First-principles data

SOGGA11 gives neutral Pt_Ni in BaPt₃Ni₂ in P6/mmm (36-atom supercell, referenced to the pure elements) (remark: doubtful: it includes the strain energy of another functional's geometry) an E_f of 0.13 eV.
OFR2 predicts that a neutral Ti vacancy in NbTi2C3 in P-3m1 (24-atom cell, from the pure elements) (remark: doubtful: it includes the strain energy of another functional's geometry) has an E_f of 7.70 eV.
MACE-MPA-0 (machine-learned potential) predicts that a neutral Ga-on-N antisite (site 1 of 2) in Hf5Ga2N3 in R-3m (40-atom cell, from the pure elements) has an E_f of 5.75 eV.
hybrid DFT (HSE06) gives neutral S_Se in AgIn₅S₄Se₄ in P4̄2m (28-atom supercell, referenced to the pure elements) (remark: doubtful: it includes the strain energy of another functional's geometry) an E_f of -0.03 eV.
DFT-PBEsol gives neutral V_Mg (site 3 of 3) in Mg₇Sb in P6̄m2 (48-atom simulation cell, Mg-rich chemical potentials) (remark: doubtful) an E_f of 0.64 eV.
DFT-PBEsol predicts that a neutral Ag vacancy (site 2 of 7) in AuAg12Sn3 in Amm2 (32-atom cell, from the pure elements) has an E_f of 0.48 eV.
r2SCAN+D3(BJ) predicts that neutral Sc_Al in yttrium scandium aluminium garnet (Y₃Sc₂Al₃O₁₂) in Ia3̄d (80-atom supercell, referenced to the pure elements) has an E_f of -0.35 eV.
r2SCAN-L predicts that neutral V_Te (site 4 of 8) in Ge₂BiSb₃Te₈ in Cm (42-atom supercell, referenced to the pure elements) (remark: doubtful: it includes the strain energy of another functional's geometry) has an E_f of 1.41 eV.
hybrid DFT (HSE06) gives neutral V_Ga (site 1 of 2) in Ga₂Al₃N₅ in R3m (40-atom supercell, referenced to the pure elements) (remark: doubtful: it includes the strain energy of another functional's geometry) an E_f of 7.53 eV.
DFT-PBEsol gives neutral Tl_Ca in CaTl₃ in Pm3̄m (32-atom simulation cell, Ca-rich chemical potentials) an E_f of 1.80 eV.
hybrid DFT (HSE06) gives neutral Al_Ga (site 2 of 3) in Ga₆AlAs₇ in C2 (56-atom supercell, referenced to the pure elements) (remark: doubtful: it includes the strain energy of another functional's geometry) an E_f of -0.32 eV.
MS-B86bl gives neutral Cᵢ in Hf₂Ta₃NbC₆ in P1̄ (24-atom supercell, referenced to the pure elements) (remark: doubtful: it includes the strain energy of another functional's geometry) an E_f of 5.24 eV.
DFT-PBEsol gives a neutral N vacancy (site 1 of 4) in GaAl2N2As in P3m1 (48-atom cell, from the pure elements) an E_f of 2.20 eV.
revTPSS predicts that a neutral Si vacancy in W2Si in I4/mcm (24-atom cell, Si-rich) (remark: doubtful: it includes the strain energy of another functional's geometry) has an E_f of 2.81 eV.
TM predicts that a neutral Y vacancy in YPt4GaAl2 in R-3m (32-atom cell, from the pure elements) (remark: doubtful: it includes the strain energy of another functional's geometry) has an E_f of 5.84 eV.
HSE06+D3(BJ) gives neutral Sb_As in Sb₃AsTe₃ in C2/m (42-atom supercell, referenced to the pure elements) (remark: doubtful: it includes the strain energy of another functional's geometry) an E_f of -0.32 eV.